Calculated properties

We ran PBEsol on CaMg<sub>2</sub>PAs [P3m1] and found that its effective mass of electrons is 0.38 m₀.
When BeMg<sub>3</sub>S<sub>2</sub>Te<sub>2</sub> [R3m] is calculated with r2SCAN, the effective mass of electrons is 0.27 m₀.
When BaGe<sub>2</sub>F<sub>6</sub> [Immm] is calculated with PBEsol, the effective mass of electrons is 1.21 m₀.
We ran LDA on AgAuCdSiS<sub>4</sub> [I-4] and found that its effective mass of electrons is 0.14 m₀.
We ran r2SCAN+D3(BJ)-ATM on the potassium lanthanum yttrium telluride K<sub>2</sub>LaYTe<sub>4</sub> [P2/m] (remark: doubtful) and found that its effective mass of electrons is 0.52 m₀.
When CdHgMg4S6 [P3m1] is calculated with r2SCAN, the effective mass of electrons is 0.26 m₀.
We ran PBEsol on CsTaTeO<sub>6</sub> [P312] and found that its effective mass of electrons is 0.62 m₀.
When BaCa2Bi2 [P-3m1] is calculated with r2SCAN, the effective mass of electrons is 0.52 m₀.
When Al<sub>4</sub>BP<sub>5</sub> [R3m] is calculated with r2SCAN, the effective mass of electrons is 0.21 m₀.
We ran TASK on LaYCN<sub>2</sub>O<sub>2</sub> [P3m1] (remark: doubtful) and found that its effective mass of electrons is 1.62 m₀.
When MgCdSeS [Cc] is calculated with PBEsol, the effective mass of electrons is 0.17 m₀.
We ran BEEF-vdW on the lithium scandium bismuth oxide LiSc<sub>2</sub>BiO<sub>6</sub> [R3] and found that its effective mass of electrons is 0.79 m₀.